When Hf2IrGe [Pmc21] is calculated with r²SCAN, the smallest unscreened plasma frequency for any polarisation direction is 2.16 eV, the ωp (maximum over directions) is 3.70 eV, the Fermi velocity (RMS average) is 3.85 10⁵ m/s, the ρλ figure of merit is 26.6 10⁻¹⁶ Ω m², the resistivity × electron MFP, best axis is 16.7 10⁻¹⁶ Ω m² and the ρ0λ along the worst transport axis is 39.1 10⁻¹⁶ Ω m².
We ran r²SCAN on K2Mn3P3 [Imm2] and found that its smallest unscreened plasma frequency for any polarisation direction is 0.37 eV, its ωp (maximum over directions) is 2.13 eV, its Fermi velocity (RMS average) is 3.43 10⁵ m/s, its ρλ figure of merit is 62.8 10⁻¹⁶ Ω m², its resistivity × electron MFP, best axis is 41.7 10⁻¹⁶ Ω m² and its current spin polarization P (majority minus minority) is 98 %.
When Cs2Pt2B [I4/mmm] is calculated with r²SCAN, the smallest unscreened plasma frequency for any polarisation direction is 1.76 eV, the ωp (maximum over directions) is 3.73 eV, the Fermi velocity (RMS average) is 4.73 10⁵ m/s, the ρλ figure of merit is 35.6 10⁻¹⁶ Ω m², the resistivity × electron MFP, best axis is 18.6 10⁻¹⁶ Ω m² and the ρ0λ along the worst transport axis is 65.5 10⁻¹⁶ Ω m².
When tetragonal Hf3CuAu2In3 [P-4m2] is calculated with r²SCAN, the smallest unscreened plasma frequency for any polarisation direction is 0.22 eV, the ωp (maximum over directions) is 0.26 eV, the Fermi velocity (RMS average) is 1.82 10⁵ m/s and the current spin polarization P (majority minus minority) is 0.0 %.
We ran r²SCAN on L12 Ni3Pt and found that its smallest unscreened plasma frequency for any polarisation direction is 6.82 eV, its ωp (maximum over directions) is 6.82 eV, its Fermi velocity (RMS average) is 4.02 10⁵ m/s, its ρλ figure of merit is 5.6 10⁻¹⁶ Ω m², its resistivity × electron MFP, best axis is 5.6 10⁻¹⁶ Ω m² and its ρ0λ along the worst transport axis is 5.6 10⁻¹⁶ Ω m².